Calculated properties

## hexagonal Ti6CrBi2 [No. 189]
r2SCAN results
principal EFG component Vzz at the Cr site: 7.50 ×10²¹ V/m²
EFG asymmetry (Cr): 0.02
magnitude of CQ(Cr): 27.2 MHz
highest ν_NQR(Cr): 13.6 MHz
principal EFG component Vzz at the Bi site: 18.1 ×10²¹ V/m²
EFG asymmetry (Bi): 0.16

## MgCoIn [Pmmm]
r2SCAN results
principal EFG component Vzz at the Mg site: 2.79 ×10²¹ V/m²
EFG asymmetry (Mg): 0.67
magnitude of CQ(Mg): 13.4 MHz
highest ν_NQR(Mg): 3.76 MHz
principal EFG component Vzz at the Co site: 2.60 ×10²¹ V/m²
EFG asymmetry (Co): 0.79